Simulation summary

formula	space group	system	method	remark	result	observed
NiAs2(111) slab	Fm-3m	13.4 Å thin film	PBEsol	-	⟨dNN⟩ 2.481 angstrom; film thickness t from the outermost nuclear positions 11.53 angstrom; smallest interatomic separation 2.464 angstrom	-
W2MoSi6	C2/m	-	r2SCAN	-	mean atomic volume 13.4 Å³/atom	-
Cd2Zn3S3Te2	R3m	neutral Te vacancy (VTe) (site 2 of 2), supercell of 30 atoms	r2SCAN	-	average outward displacement of the defect's nearest neighbors -0.214 angstrom; largest atomic shift in the host crystal 0.975 angstrom	-
GeSSe	P3m1	sheet, 1 layer	HSE06+D3(BJ)	doubtful	IP 6.07 eV	-
GeSiO4	C2	-	PBE	-	ΔEf -2.21 eV atom⁻¹	-
zinc-blende GaP(110) slab	F-43m	9.7 Å thin film	HSE06@PBE	-	IP 5.77 eV	ionisation energy 5.98 eV (single crystal, (110) face, 1x1 surface)
NiAuCu2In2	P3m1	-	MACE-MPA-0 (machine-learned potential)	-	mean atomic volume 15.8 Å³/atom	-
β-Ag2Te(010) slab	-	6.6 Å thin film	r2SCAN	doubtful: it includes the strain energy of another functional's geometry	γ_surf 0.26 J/m²	-